Mn1 Ni3 Pt2 (Pmmm), at 4 GPa by DFT (PBEsol) -> volume 12 Å³ per atom
Hf2 Sn1 V1 (P4/mmm) by SevenNet-l3i5 (machine-learned potential) (remark: doubtful: it relaxed to a cell whose proportions differ from the given one's by over 8%) -> volume 19 Å³ per atom